Computed values

DFT (LDA) predicts that a sheet of Sn2SSe (Amm2) (4 layers) (remark: doubtful) has an electron effective mass m* of 0.06 m_0.

DFT-PBEsol gives the (100) facet of GeSiO₄ (Cmmm, No. 65) (12.3-Å-thick slab) (remark: doubtful: it includes the strain energy of another functional's geometry) a surface energy γ of 1.27 J m-2.

DFT (LDA) gives the (112̄0) facet of BaSrF₄ (R3̄m, No. 166) (6.4-Å-thick slab) an ionization potential of 6.17 eV.

r²SCAN+D3(BJ) predicts that substitutional Sn on the Pt site (Sn_Pt) in HfPtSe₄ (P3̄m1, No. 164) (on 1 of 4 sublattice sites) has an a-axis length of 3.736 Å, a lattice constant c of 11.93 Å, an average bond length at the dopant site (6 nearest neighbors) of 2.679 Å and a relative variation of the volume per atom of 2.708 %.